PBE predicts that Ag3CdNiSe4 (P-43m) has a lattice constant a of 6.114 Å, a density of 5.888 g/cm³ and a mean distance to the nearest neighbour of 2.566 Å.

rigid-ion Morse (force field) gives SiO2 (P6222) an energy relative to the P3121 structure of 11.91 meV/atom.

PET-OMat-S+D3(BJ) (machine-learned potential) gives ordered Ga0.75Al0.25As (No. 38) a volume of 22.9 Å³/atom.

PET-OMat-S (machine-learned potential) predicts that AsRh4Sn (No. 166) has an energy of formation of -0.28 eV/atom.

LDA predicts that Cd2O6SiZr (No. 225) (remark: doubtful) has a density of states within about 0.2 eV of the Fermi level of 0.021 states/eV per atom.

LDA predicts that θ-CuGa2 (+3% equibiaxial strain in (001)) has a density of states within about 0.2 eV of the Fermi level of 0.290 states/eV per atom and a mean in-plane stress, positive in tension of 4.038 GPa.

PBEsol predicts that ordered Ba0.5Sr0.5NbO3 (No. 123) (-2.25% equibiaxial strain in (001)) has a lattice constant a of 3.959 Å, a lattice constant c of 8.220 Å, a density of 6.531 g/cm³, a mean distance to the nearest neighbour of 2.159 Å, a shortest distance from Nb to its first shell of neighbours of 1.980 Å and a longest distance from Nb to its first shell of neighbours of 2.090 Å.

LDA predicts that Al8CuPtRu6 (No. 47) has a density of 8.595 g/cm³, a mean distance to the nearest neighbour of 2.535 Å, a lattice constant a of 3.001 Å, a lattice constant b of 5.965 Å, a lattice constant c of 11.66 Å and a mean distance from the Ru site to its 8 nearest neighbours of 2.553 Å.

PBEsol gives MoNbCo6 (P4/mmm) a density of states within about 0.2 eV of the Fermi level of 0.983 states/eV per atom.

PBE gives Ni3PbS2Sn (No. 166) (+2.4% equibiaxial strain in (0001)) a density of states within about 0.2 eV of the Fermi level of 0.511 states/eV per atom, an energy relative to the unstrained cell of 5.143 meV/atom and a mean in-plane stress, positive in tension of 2.077 GPa.

PBE gives ordered Hf0.5Ti0.5Si (No. 65) a lattice constant a of 3.776 Å, a lattice constant b of 4.509 Å, a lattice constant c of 7.594 Å, a density of 7.257 g/cm³ and a mean distance to the nearest neighbour of 2.645 Å.

GLLB-SC predicts that ordered Hf0.5Ti0.5O2 (No. 115) (under 12 GPa) (remark: doubtful) has a hole mass (harmonic mean over directions) of 1.639 m_e.